Calculated properties

| compound | symmetry | case | functional | remark | result |
|---|---|---|---|---|---|
| hydroxylated monoclinic ZrO2(-111) surface (4.5 bridging OH/nm²) | - | C atom (bonded to 3 H and C) of intact adsorbed SiMe3(OEt), coverage = 0.75/nm2 | HSE06 ΔSCF on r2SCAN+rVV10 geometries | not checked against measurements; a bond of the surface opens | core-level C 1s binding-energy shift (relative to C bonded to 3 H and C in gaseous SiMe3(OEt)) -0.22 eV |
| amorphous In-Ga-Zn oxide (In:Ga:Zn = 2:1:3) | - | O atom (bonded to 2 In and 1 Ga; 2.96 Å from the defect) at an O vacancy (charge 0; the missing O was bonded to 3 In and 1 Zn; nearest metals In at 1.9 Å, Zn at 2.3 Å, In at 2.4 Å, In at 2.5 Å and Zn at 2.8 Å) | DFT-r2SCAN | not checked against measurements; a learned potential made the glass; it may ionize in a larger cell; with the core hole its sign may differ | initial-state O 1s binding-energy shift (relative to its element's mean in the defect-free film) 0.13 eV; initial-state O 1s binding-energy shift (relative to the same atom without the defect) 0.08 eV |
| a-In-Ga-O (cation ratio In:Ga = 1:5) | - | O atom (bonded to 1 In and 2 Ga; 3.26 Å from the defect) at interstitial H (charge -1; as a hydroxyl; nearest metals Ga at 2.6 Å, In at 2.7 Å, Ga at 2.8 Å, Ga at 2.9 Å and Ga at 3.2 Å) | HSE06 on r2SCAN geometries | such values missed their lab check; a learned potential made the glass; metals trap two of the electrons, and in HSE06 such forms are almost never as stable as charge +1; includes a lasting rearrangement of the glass | quadrupole coupling C_Q of ¹⁷O 3.56 MHz |
| gaseous RuO2(OH)2 | - | name: dihydroxodioxoruthenium | G0W0@ωB97X-D3(BJ)//ωB97X-D3(BJ) | not checked against measurements | binding energy of occupied level 13 (counted from the highest, with levels of like energy grouped) 29.3 eV; binding energy of occupied level 14 (counted from the highest, with levels of like energy grouped) 29.9 eV; binding energy of occupied level 15 (counted from the highest, with levels of like energy grouped) 31.1 eV |
| the fifth transition state in the aqueous cleavage of the Ge-N bond of GeF3-NHGe(OH)3 (a cluster model of the oxidised surface of a nitride of Ge) by H2O2 (keeping its O-O bond) | - | 3 further explicit waters, etchant at 1 mol/L, associative path; at this point: H transfer | ωB97M-V/SMD//B3LYP-D4 | - | Ge-N Wiberg bond order (bond to the leaving group) 0.48; intrinsic atomic orbital charge on the central Ge 1.78 e; intrinsic atomic orbital charge on the leaving N -0.88 e |
| amorphous Al2O3 with 7.2 OH per nm² | - | C atom (bonded to H, O and 2 C; one of 4 alike) of intact adsorbed Ti(OiPr)4, coverage 0.45 per nm² | PBEsol ΔSCF on r2SCAN+rVV10 geometries | not checked against measurements; one small patch, and a learned potential made the glass; the surface is metastable, as it has a lower form; a bond of the surface opens | core-level C 1s binding-energy shift (relative to C bonded to H, O and 2 C in gaseous Ti(OiPr)4) -0.16 eV |
| fluorinated monoclinic HfO2(-111) surface (18.3 F/nm²) | - | N atom (bonded to 2 C and Si, and to Hf of the surface; one of 2 alike) of intact adsorbed SiH(NMe2)3, coverage = 0.76/nm2 | PBEsol ΔSCF on r2SCAN+rVV10 geometries | not checked against measurements; the surface is metastable, as it has a lower form; a bond of the surface opens | core-level N 1s binding-energy shift (relative to N bonded to 2 C and Si in gaseous SiH(NMe2)3) 2.73 eV |
| gas-phase proton-transfer reaction SiH3N(CH3)2 + PH3 → PH2SiH3 + HN(CH3)2 | - | - | PBE0-D3(BJ)//ωB97X-D3(BJ) | the same calculation in ωB97M-V missed its lab check on activation energies | activation enthalpy at 298 K (from separated reactants, singlet path) 113.0 kJ/mol |
| HfZrO4 | Pc | La_Zr-Y_Zr, alloy with ordered site occupancies, energetically preferred defect structure taken separately for each charge | DFT-HSE06 | not checked against measurements | relaxation volume (charge 0) 19.7 Å³; slope of the formation energy with tensile biaxial strain in the (001) plane (charge 0) -322 meV/%; slope of the formation energy with tensile strain under uniaxial stress along [100] (charge 0) -13 meV/% |
| zinc-blende SiGe | - | Tc_Si center, an ordered alloy, charge 0, spin 1/2, about D2d symmetry, nucleus: Si with 4 Ge at 2.40 Å, 7.85 Å from the atom with the most spin, mean of 8 alike | r2SCAN on HSE06 geometries | - | net spin on the atom (in its Voronoi cell) -0.001 electrons |
| first transition state in the aqueous cleavage of the Si-Si bond of SiF3-Si(SiH3)(GeH3)2 (a cluster model of SiGe) by HF | - | 3 further explicit waters, etchant at 1 mol/L, associative path; at this point: Si-F forms and H transfer | ωB97M-V/SMD//B3LYP-D4 | - | Si-Si Wiberg bond order (bond to the leaving group) 0.92; intrinsic atomic orbital charge on the central Si 1.69 e; intrinsic atomic orbital charge on the leaving Si -0.17 e; Si-F Wiberg bond order (forming bond) 0.14 |
| O* on Si-terminated Mo3Si(110) pre-covered with 17.0 O nm⁻² | - | slab area 1.35 × 10⁻¹⁴ cm² per cell | rev-vdW-DF2 | the surface itself rearranges; the layer rearranges into a lower form than its reference; an adsorbed state may be short-lived; the layer has a lower arrangement that the search missed; the search may have missed a lower arrangement of the layer; may include a further rebuilding of the surface | shortest bond from adsorbate O to surface Si 1.65 Å; shortest bond from adsorbate O to surface Mo 2.02 Å |
| reaction RuOF4* + Al* → RuOF3* + AlF* on Ru(0001) precovered with 13.8 Al per nm² | - | slab area 1.02 × 10⁻¹⁴ cm² per cell | optB88-vdW//rev-vdW-DF2 | the same calculation in rev-vdW-DF2 missed its lab check on clean surfaces' barriers; the barrier may be too high, as the path starts above the reactants' lowest state; the barrier may be too low, as DFT didn't follow the whole path; the clean surface was searched harder than the layer | energy of the transition state less that on the clean surface, both relative to the gas -0.82 eV |
| elementary step Al(CH3)2* → Al(CH3)* + CH3* over Al/Cu-terminated η2-CuAl(001) with lattice axes ordered b < c < a | - | - | RPBE//rev-vdW-DF2 | this method puts whole depositions too far uphill | reaction energy (each species adsorbed separately) -0.40 eV |
| TaCl5 on Al-terminated Al3Ta(110) with 5.0 preadsorbed C2H5 per nm² | - | slab area 1.4 × 10⁻¹⁴ cm² per cell | r2SCAN+rVV10//rev-vdW-DF2 | the same calculation in rev-vdW-DF2 missed its lab check on clean surfaces | adsorption energy (negative if bound) -0.46 eV |
| V_Si near the interface of SiO2 on the 4H polytype of SiC, (1-100) face | - | on the 4H-SiC side, 2.8 Å from interface 1, site with 4 C nearest neighbors | DFT-HSE06 | one site in one model; this method missed its lab check | vertical level above valence band of 4H-SiC (charge -2 to -3) 3.26 eV; relaxation energy after the vertical transition (charge -2 to -3) 0.37 eV; vertical level above valence band of 4H-SiC (charge -3 to -2) 2.55 eV; relaxation energy after the vertical transition (charge -3 to -2) 0.34 eV; mass-weighted displacement ΔQ between the charge states (-2/-3) 0.9 amu^½ Å |
| amorphous Ga-Zn oxide (Ga:Zn = 1:1) | - | O vacancy (charge +1; the missing O was bonded to 1 Ga and 2 Zn; nearest metals Ga at 1.6 Å, Zn at 1.6 Å, Zn at 2.5 Å, Ga at 3.3 Å and Ga at 3.3 Å) | DFT-HSE06 | not checked against measurements; a learned potential made the glass | energy relative to the mean of the two neighbouring charge states (positive if this form is never stable) 1.32 eV |
| gas-phase ligand-exchange reaction Ru(CH3)2Cl2 + Al(CH3)3 → Ru(CH3)3Cl + Al(CH3)2Cl | - | - | transition-state theory with Eckart tunneling on PW6B95-D3(BJ)//ωB97X-D3(BJ) | not checked against measurements; in ωB97M-V at 300 °C it's limited by collisions, so only an upper bound; needs a change of spin, so may be far slower; overstated, as the saddle lies below the reactants | log10 of the rate constant in cm³ molecule⁻¹ s⁻¹ (100 °C, triplet path, high-pressure limit) -9.5; log10 of the rate constant in cm³ molecule⁻¹ s⁻¹ (200 °C, triplet path, high-pressure limit) -9.5; log10 of the rate constant in cm³ molecule⁻¹ s⁻¹ (300 °C, triplet path, high-pressure limit) -9.5; log10 of the rate constant in cm³ molecule⁻¹ s⁻¹ (400 °C, triplet path, high-pressure limit) -9.8 |
| Co | P6_3/mmc | relaxed (0001)[1-100] shear, constant hydrostatic P = 4 GPa, stress and strain measured from the pressurized state | DFT-PBEsol | - | true shear stress (at 1.4% shear strain) 1.65 GPa; true shear stress (at 3.5% shear strain) 4.05 GPa; true shear stress (at 7% shear strain) 7.36 GPa; true shear stress (at 8.8% shear strain) 8.27 GPa; true shear stress (at 9.5% shear strain) 8.37 GPa; true shear stress (at 10.5% shear strain) 8.20 GPa |
| periclase (MgO) | - | F_O-N_O, charge +1, spin 1/2, about C2 symmetry, nucleus: O with 6 Mg at 2.09 to 2.11 Å, 3.02 Å from the atom with the most spin, mean of 2 alike | PBEsol on HSE06 geometries | - | isotropic ¹⁷O hyperfine coupling a -0.13 MHz; axial ¹⁷O hyperfine coupling b (A∥ = a + 2b) -2.15 MHz; net spin on the atom (in its Voronoi cell) 0.011 electrons |
| B/P co-doped amorphous silica (3 B and 2 P per 14 Si, Si28B6P4O75 supercell) | - | reaction Si-O + HBr → Si-Br + H-O of one molecule with one Si-O bond, for one 1.62 Å Si–O bond chosen for its low-energy transition state, attacked Si coordinated by 4 O, leaving O by 2 Si, Si–O–Si angle 137° | transition-state theory on r2SCAN+rVV10 | not checked against measurements; the glass is a bond-switching model; rough, as the saddle's unstable mode wasn't resolved; no tunnelling or back reaction | log10 of the prefactor in s⁻¹ (including the zero-point term, 25 °C) 9.5; log10 of the rate constant in s⁻¹ (once the molecule is beside the bond, 400 °C) 0.6; log10 of the rate per bond in s⁻¹ (in equilibrium with the gas at 1 bar, 400 °C) -3.0; log10 of the prefactor in s⁻¹ (including the zero-point term, 400 °C) 10.2; log10 of the rate constant in s⁻¹ (once the molecule is beside the bond, 900 °C) 4.9; log10 of the rate per bond in s⁻¹ (in equilibrium with the gas at 1 bar, 900 °C) 0.4 |
| aluminum silicate model compound SiF3-OAl(OH)2(H2O) undergoing Si–O cleavage by H3PO4 in aqueous medium | - | 3 added explicit waters, c(etchant) = 1 mol/L, along the associative path | LC-ωPBE-D3(BJ)/SMD//B3LYP-D4 | this method missed its lab check; the change with temperature is unreliable; the metal has fewer neighbors than in many solids, so may react far more easily than its film; the metal may hold too few waters; forms with a further bridge, which can be much lower, were left out | log10 of the Eyring rate per bond in s⁻¹ (80 °C, 1 mol/L of etchant) 6.4; log10 of the Eyring rate per bond in s⁻¹ (160 °C, 1 mol/L of etchant) 7.7 |
| zinc-blende ZnS | - | Ru_Zn center, each chemical potential set to the energy per atom of the pure element | r2SCAN with HSE06 band edges | not checked against measurements | formation energy with Fermi level in mid gap 3.40 eV; most stable charge with Fermi level in mid gap 0.00 e |
| t-phase Hf0.5Zr0.5O2 (space group P42/nmc) with 9.38 cation% Sc and 9.38 cation% V | - | relaxed lattice parameters and positions (zero stress), one Hf13Zr13Sc3V3O64 SQS, no configurational averaging | r2SCAN+rVV10 | - | effective coordination number of Sc 6.2; mean bond length of Sc 2.140 Å; effective coordination number of Hf 6.6; mean bond length of Hf 2.132 Å; effective coordination number of Zr 6.3; mean bond length of Zr 2.131 Å |
| O2 as a molecular interstitial in an amorphous oxide with cation composition In:Zn = 1:3 | - | at a site beside a void where it rests at charge 0 as a triplet O2 molecule, with O bonded to Zn at 2.45 Å, In at 2.46 Å, and O bonded to Zn at 2.34 Å, Fermi level at the conduction band minimum, against O2 gas | DFT-HSE06 | a learned potential made the glass; not checked against measurements, and a related check on crystals missed; without dispersion; one site in one model | formation energy (charge -1) 0.63 eV; formation energy (charge -2) 0.33 eV |
| (10-10) surface of LaCl3 | - | ligand transfer Cl* + H(Me2amd) → Me2amd* + HCl (Me2amd = N,N'-dimethylacetamidinate), which hands Me2amd to a top La atom (originally bonded to 8 Cl), periodic surface cell, 1.96 nm² in area | transition-state theory on HSE06-D3(BJ)//r2SCAN+rVV10 | r2SCAN+rVV10 missed its lab check on barriers; a lower path may exist; the products lie above the transition state | log10 of the rate of crossing the barrier in s⁻¹ (from the gas at 1 Torr, per free site, 350 °C) -2.6; log10 of the rate constant of crossing the barrier in s⁻¹ (from the adsorbed state, 150 °C) -7.1; log10 of the rate constant of crossing the barrier in s⁻¹ (from the adsorbed state, 250 °C) -3.3; log10 of the rate constant of crossing the barrier in s⁻¹ (from the adsorbed state, 350 °C) -0.7 |
| 4H-SiC | P6_3mc | P_Si-N_i, lowest-energy configuration for each charge state | DFT-r2SCAN | the pair may not be bound; not checked against measurements | lowest principal value of the elastic dipole (positive if it expands the crystal) (charge +2, Fermi level at the valence band top) 1.7 eV; middle principal value of the elastic dipole (positive if it expands the crystal) (charge +2, Fermi level at the valence band top) 7.8 eV; highest principal value of the elastic dipole (positive if it expands the crystal) (charge +2, Fermi level at the valence band top) 26.7 eV |
| RuTi | Pm-3m | Au_Ti center | DFT-r2SCAN | not checked against measurements; may not be converged with the cell's size | solution energy (against bulk Au and bulk Ti) 2.46 eV |
| elementary step C2H2* → CHC* + H* on δ-phase Ni2Si(100) in the b < a < c axis setting (Ni termination) with Si pre-adsorbed at 19.1 per nm² | - | slab area 1.05 × 10⁻¹⁴ cm² per cell | optB88-vdW//rev-vdW-DF2 | the same calculation in rev-vdW-DF2 missed its lab check on clean surfaces' barriers; the surface itself rearranges; only an estimate, as no saddle converged | energy of the transition state less that on the clean surface, both relative to the gas -0.28 eV |
| wurtzite GaN with Sr on 4.17% of the cation sites and Sn on 4.17% of the cation sites | - | stress-free, one quasi-random Ga44Sr2Sn2N48 cell | r2SCAN+rVV10 | the same calculation in HSE06 missed its lab check | computed band gap (counting any defect levels) 1.79 eV |
| α-cristobalite SiO2(101) with 4.9 single silanols per nm² | - | band of the O-H stretch of weakly hydrogen-bonded OH bonded to Si (2 modes per cell) at the reacting site before the step O-HfCl3* + H2O2 → O-HfCl2(OOH)* + HCl (earlier: HfCl4 binds at O-H and loses Cl as HCl), 1.6 nm² cell | DFT-PBEsol | - | mean length of the stretching bonds 0.978 Å |
| wurtzite AlN | - | Fe_i center, net charge: +3, unpaired electrons: 1 | HSE06 (partly with r2SCAN force constants) + T-matrix | not checked against measurements; the defect's scattering is probably a little low; a charged defect's resonance can depend on the cell's size; leaves out scattering by the defect's spin or reorientation | lowest resonant phonon-scattering frequency (sharp or broad, from the scattering phase shifts) 5.7 THz |